Task: estimate the rev-vdW-DF2 result for I substituting for one Ni atom at a depth of 3.3 Å in Ni/Si-terminated NiSi(010) (axes b < a < c) (remark: this method missed its lab check on pure metals; metastable, as a structure with a displaced host atom lies over 1 eV lower; reference state: metastable, as a structure with a displaced host atom lies lower).
Answer: segregation energy (from the like site 5.0 Å deep, negative if this site is favored) -0.32 eV

Q: What does transition-state theory on RPBE//r2SCAN+rVV10 give for the reaction N2H4 → NHNH2* + H* (dissociative adsorption) on clean anatase TiO2(101) (1.16 nm² cell) (remark: r2SCAN+rVV10 missed its lab check on barriers; a higher saddle may lie on the way)?
A: The log10 of the rate of crossing the barrier in s⁻¹ (from the gas at 1 Torr, per free site, 300 °C) is -3.6, the log10 of the rate of crossing the barrier in s⁻¹ (from the gas at 1 Torr, per free site, 400 °C) is -2.9, the log10 of the rate constant of crossing the barrier in s⁻¹ (from the adsorbed state, 100 °C) is -2.2, the log10 of the rate constant of crossing the barrier in s⁻¹ (from the adsorbed state, 200 °C) is 0.8, the log10 of the rate constant of crossing the barrier in s⁻¹ (from the adsorbed state, 300 °C) is 2.8 and the log10 of the rate constant of crossing the barrier in s⁻¹ (from the adsorbed state, 400 °C) is 4.1.

Q: What does HSE06 on r2SCAN geometries give for an O atom (bonded to 4 In; 2.82 Å from the defect) at an O vacancy holding one H (charge +1; as H on metal; the missing O was bonded to 4 In; nearest metals In at 2.0 Å, In at 2.4 Å, In at 2.5 Å, In at 2.6 Å and In at 3.4 Å) in amorphous In2O3 (remark: such values missed their lab check; a learned potential made the glass; the sign means little, as η is near 1)?
A: The quadrupole coupling C_Q of ¹⁷O is 1.90 MHz.

Q: What does rev-vdW-DF2 give for the band of the torsion of OH bonded to Si (one mode per cell) at the reacting site after the step O-H* + SiPh(OMe)3 → O-SiPh(OMe)2* + MeOH on α-cristobalite SiO2(101) surface with 4.9 single silanol groups per nm² (1.6 nm² cell) (remark: not checked against measurements; the product may have lower forms)?
A: The infrared intensity (per cell, field normal to the surface) is 0.2 km/mol.

Task: estimate the harmonic transition-state theory on RPBE//rev-vdW-DF2 result for the reaction Ru(cymene)(tmm)* → Ru(cyclo[C(CH(CH3)2)CHCHC(CH2)CHCH])(tmm)* + H* on Ru(0001) precovered with 3.8 NH per nm² (1.59 nm² cell, cymene: p-cymene, tmm: trimethylenemethane) (remark: may be too fast, as any rise to the separated fragments isn't counted; the reactant is unbound in this method, so this means little).
Answer: log10 of the forward rate constant in s⁻¹ (200 °C) 11.6, log10 of the forward rate constant in s⁻¹ (300 °C) 11.9 and log10 of the forward rate constant in s⁻¹ (400 °C) 12.1

Task: estimate the PBEsol on r2SCAN+rVV10 geometries result for the short-circuited W(110)/Pca2_1-Hf0.5Zr0.5O2(001)/W(110) heterostructure (8 cation planes thick, ordered alloy, bcc W strained to fit the film, abrupt single-domain model, polarization counted from cubic fluorite, polarized from bottom to top, with one added H atom in the bottom electrode, one per 79 Å², neutral cell) (remark: not checked against measurements).
Answer: formation energy of the added H (relative to H2 at 0 K, uncorrected) 0.43 eV

Q: What does DD-r2SCAN give for the Y_Zr–H_i center in HfZrO4 in Pc (net spin 1 μB at charge -1 and 0 μB at charge -2, in a metastable form at charge -1) (remark: one charge is never the lowest (negative U); such values missed their lab check)?
A: The emission width at 0 K (electron capture at charge -1) is 0.64 eV.

Q: What does optB88-vdW//rev-vdW-DF2 give for dissociation of adsorbed Al(CH3CH(CH2)CH3)(cyclopentadienyl) into adsorbed Al(cyclopentadienyl) and adsorbed CH3CH(CH2)CH3 on the Al-terminated (100) surface of NiAl (remark: the same calculation in rev-vdW-DF2 missed its lab check; an adsorbate's ring lies on the surface, and has nearly left its metal)?
A: The activation barrier from the adsorbed reactant is 0.67 eV.

Task: estimate the BEEF-vdW on rev-vdW-DF2 geometries result for an ordered monolayer of the sulfonic acid C10H5F17O3S (R-SO3H → RSO3* + H*, R = 1H,1H,2H,2H-perfluorodecyl, H* on a surface anion) on uncoated hexagonal La2O3 (0001) (remark: this kind of calculation missed its lab check; at one density or more, includes a rearrangement of the surface).
Answer: packing density with the lowest energy per molecule (out of 2.49, 2.99 and 3.74) 2.49 molecules/nm²

Task: estimate the DD-RSH-CAM result for the point defect Si_Se in Ge4SeS3 in P-1 (an ordered alloy).
Answer: distance from the Si atom to its nearest neighbour, Ge (charge 0) 2.46 Å, displacement of the Si atom from the lattice site (charge 0) 0.26 Å, distance from the Si atom to its nearest neighbour, Ge (charge -1) 2.45 Å, displacement of the Si atom from the lattice site (charge -1) 0.10 Å, distance from the Si atom to its nearest neighbour, Ge (charge -2) 2.46 Å and displacement of the Si atom from the lattice site (charge -2) 0.07 Å

Task: estimate the r2SCAN+rVV10 result for the reaction Ga-O + HF → Ga-F + H-O of one molecule with one Ga-O bond in amorphous phase of Ga2O3 (at one 1.84 Å bond picked as typical, with the attacked Ga bonded to 5 O, and the leaving O to 3 Ga at angles of 99° and 129° to the bond) (remark: barely checked against measurements; a learned potential made the glass; other bonds change too; probably about 0.2 eV too low, to judge by coupled cluster on molecules; the search is unsure in glasses with a metal; the attacked bond doesn't fully break).
Answer: transition-state energy (relative to the free gas and the empty glass) 0.62 eV and activation barrier (from the molecule's lowest state beside the bond) 1.42 eV

Task: estimate the LAK on r2SCAN geometries result for a Ga atom (bonded to 5 O at 1.83 to 2.05 Å) (the higher in coupling of 2 such) in amorphous Ga-Zn mixed oxide with a molar Ga-to-Zn ratio of 5:1 (defect-free, quenched sample 8) (remark: such values missed their lab check; a learned potential made the glass).
Answer: quadrupole coupling C_Q of ⁷¹Ga -15.8 MHz

Task: estimate the r2SCAN+rVV10 on r2SCAN geometries result for In_i in amorphous La2O3 (mean over cells' lowest sites) (remark: not checked against measurements; a learned potential made the glass).
Answer: transition level above valence band (+3/+1) 1.56 eV

Task: estimate the binary-encounter-Bethe (BEB) theory on G0W0 levels//ωB97X-D3(BJ) result for gaseous SiMe3(OMe) (name: methoxytrimethylsilane) (remark: not checked against measurements).
Answer: total electron-impact ionization cross section at 12 eV 0.356 Å², total electron-impact ionization cross section at 15 eV 1.84 Å², total electron-impact ionization cross section at 20 eV 5.92 Å², total electron-impact ionization cross section at 30 eV 11.8 Å², total electron-impact ionization cross section at 50 eV 16.6 Å² and total electron-impact ionization cross section at 70 eV 17.6 Å²

Task: estimate the PBEsol ΔSCF on HSE06 geometries result for a Ge atom (bonded to 3 Si at 2.41 to 2.53 Å and 1 Ge at 2.43 Å; 3.6 Å from the defect's centre; 6.5 Å into the Si0.75Ge0.25 from the other interface) at a Si vacancy (charge 0; 8.9 Å into the Si0.75Ge0.25 from the interface) in a stack of Si0.75Ge0.25(001)/SiO2 heterostructure with the Si0.75Ge0.25 epitaxially strained to Si (remark: atoms' shifts narrowly missed their lab check; one small model of the interface; the alloy is an ordered stand-in).
Answer: core-level Ge 2p binding-energy shift (relative to the mean line inside the Si0.75Ge0.25 without the defect) 0.00 eV, initial-state part of the Ge 2p shift (relative to the mean line inside the Si0.75Ge0.25 without the defect) 0.07 eV and final-state (screening) part of the Ge 2p shift (relative to the mean line inside the Si0.75Ge0.25 without the defect) -0.07 eV

Q: What does r2SCAN+rVV10 give for the etch step (*Ge)(*GeH)(*Si)SiH + H2O2(g) → (*GeH)(*Si)SiH(OH) + *Ge(OH) (H2O2 breaking the Si-Ge back bond) on hydrogen-passivated Si0.5Ge0.5(100)-2×1 surface with a single H bonded to every dimer atom (at the Si that starts bonded to H at 1.49, Si at 2.36, Ge at 2.40 and Ge at 2.45 Å, whose 2.40 Å bond breaks, 1.22 nm² cell) (remark: not checked against measurements; one random arrangement of the alloy)?
A: The reaction energy (from the separated reactants to the product) is -3.75 eV.

Q: What does r2SCAN-D4//ωB97X-D3(BJ) give for the homogeneous gas-phase protolytic reaction between W(NH2)2Cl4 and NH3 producing W(NH2)3Cl3 and HCl (remark: the same calculation in ωB97M-V missed its lab check on activation energies)?
A: The transition-state enthalpy at 298 K (relative to the separated reactants, singlet path, step 2 of 2) is -4.9 kJ/mol.

Q: What does ωB97M-V//ωB97X-D3(BJ) give for the gas-phase abstraction Rh(EtCp)(CO)2 + F → Rh(cyclo[C(CHCH3)CHCHCHCH])(CO)2 + HF (remark: this method missed its lab check on transition metals' reaction enthalpies)?
A: The reaction enthalpy at 298 K is -191.1 kJ/mol, the Gibbs energy of reaction at 100 °C and 1 bar is -200.4 kJ/mol, the Gibbs energy of reaction at 200 °C and 1 bar is -202.9 kJ/mol, the Gibbs energy of reaction at 300 °C and 1 bar is -205.5 kJ/mol and the Gibbs energy of reaction at 400 °C and 1 bar is -208.0 kJ/mol.

Task: estimate the LDA on r2SCAN+rVV10 geometries result for a shorted capacitor of polar (Pca21) HfO2 (111) between Ru(0001) electrodes (6 cation planes thick, hcp Ru strained to fit the film, abrupt single-domain model, polarization counted from cubic fluorite, with 1/2 O added and 1/2 H added for each outermost cation at its top interface, polarized toward the top interface) (remark: not checked against measurements).
Answer: out-of-plane electric field in the film (negative if it opposes the polarization) 1.2 MV/cm

Task: estimate the RPBE on r2SCAN geometries result for the recoil ejection of Br from the surface of (110) surface of molybdenum, initially bare, with 7.2 bromine atoms added per square nanometer (kick along the outward normal to the Br atom, which has 3 Br-Mo bonds to the surface and is outermost, 0.84 nm² cell at 0 K) (remark: the same calculation in r2SCAN missed its lab check on differences between elements' cohesive energies).
Answer: frozen-atom removal energy (to take neutral Br far away with every atom frozen) 3.07 eV

Task: estimate the LAK on r2SCAN geometries result for an O atom (bonded to 3 Zn; 3.04 Å from the defect) at interstitial H (charge -1; as a hydroxyl; nearest metals Zn at 2.1 Å, Zn at 2.3 Å, Zn at 2.4 Å, In at 2.5 Å and In at 2.7 Å) in amorphous InGaZnO_x (In/Ga/Zn molar ratio 2/1/3) (remark: such values missed their lab check; a learned potential made the glass; the structure isn't a minimum in HSE06; metals trap two of the electrons, and in HSE06 such forms are almost never as stable as charge +1; includes a lasting rearrangement of the glass).
Answer: quadrupole coupling C_Q of ¹⁷O 4.44 MHz

Task: estimate the r2SCAN result for an O atom (bonded to 3 Ga; 3.00 Å from the defect) at interstitial H (charge -1; as a hydroxyl; nearest metals Ga at 2.4 Å, Ga at 2.6 Å, Ga at 2.8 Å, Ga at 2.9 Å and Ga at 3.1 Å) in amorphous Ga-Zn mixed oxide with a molar Ga-to-Zn ratio of 2:1 (remark: such values missed their lab check; a learned potential made the glass; metals trap two of the electrons).
Answer: quadrupole coupling C_Q of ¹⁷O 5.84 MHz and field-gradient asymmetry η 0.36

Q: What does r2SCAN give for an O atom (bonded to 2 In and 1 Ga; 3.37 Å from the defect) at an O vacancy with one H 3.0 Å away (charge -1; as H on metal; the missing O was bonded to 2 In and 1 Zn; the metals nearest to the vacant site are In at 1.4 Å, In at 2.4 Å, Zn at 2.6 Å, Ga at 3.1 Å and In at 3.7 Å) in amorphous InGaZnO4 with a low mass density of 4.75 g cm⁻³ (remark: not checked against measurements; a learned potential made the glass; metals trap two of the electrons, and in HSE06 such forms are almost never as stable as charge +1; without the cell's charged background, about 0.2 eV higher per unit of positive charge; with the core hole its sign may differ)?
A: The initial-state O 1s binding-energy shift (relative to its element's mean in the defect-free film) is 0.03 eV and the initial-state O 1s binding-energy shift (relative to the same atom without the defect) is -0.48 eV.

Task: estimate the r2SCAN ΔSCF result for the Mg_Ga–S_N center in alpha-GaN (charge 0, atom: S with 3 Ga at 2.23 to 2.24 Å and 1 Mg at 2.36 Å, part of the defect) (remark: such values missed their lab check, which had only other elements).
Answer: core-level S 2p binding-energy shift (relative to S on N's site at charge +1) -0.73 eV, initial-state part of the S 2p shift (relative to S on N's site at charge +1) -0.82 eV and final-state (screening) part of the S 2p shift (relative to S on N's site at charge +1) 0.09 eV